{"formula": "ZrAuCuSn", "sg": "Pmmm", "xc": "SCAN", "ΔHf [eV/atom]": -0.4}
{"formula": "BeZnSn2N4", "sg": "I-4", "xc": "DFT (PBEsol)", "ΔHf [eV/atom]": -0.2}
{"formula": "Pb3SnTe4", "sg": "C2/m", "xc": "DFT (PBEsol)", "ΔHf [eV/atom]": -0.4}
{"formula": "Ir₂MgAl", "sg": "P4/mmm, no. 123", "xc": "RPA@PBEsol", "remark": "doubtful: it includes the strain energy of another functional's geometry", "ΔHf [eV/atom]": -0.7}
{"formula": "NbNi₂Si₂", "sg": "I4/mmm, no. 139", "xc": "PET-OMat-S (machine-learned potential)", "ΔHf [eV/atom]": -0.6}
{"formula": "RuCuGa₂", "sg": "P4/mmm, no. 123", "xc": "DFT (r2SCAN)", "ΔHf [eV/atom]": -0.2}
{"formula": "CsK₂I₃", "sg": "P3̄m1, no. 164", "xc": "hybrid DFT (HSE06)", "ΔHf [eV/atom]": -1.7}
{"formula": "ZnHg₂Te₃", "sg": "I2₁2₁2₁, no. 24", "xc": "r2SCAN+rVV10", "remark": "doubtful: it includes the strain energy of another functional's geometry", "ΔHf [eV/atom]": -0.2}
{"formula": "Li₂TaBiO₆", "sg": "R3, no. 146", "xc": "DFT (r2SCAN)", "ΔHf [eV/atom]": -2.1}
{"formula": "Na₂Mg₂AsSb", "sg": "P4mm, no. 99", "xc": "DFT (r2SCAN)", "ΔHf [eV/atom]": -0.7}
{"formula": "TiZnGa₂", "sg": "P4/mmm, no. 123", "xc": "DFT-LDA", "ΔHf [eV/atom]": -0.5}
{"formula": "Sr₂Au", "sg": "Cmce, no. 64", "xc": "DFT (r2SCAN)", "ΔHf [eV/atom]": -0.5}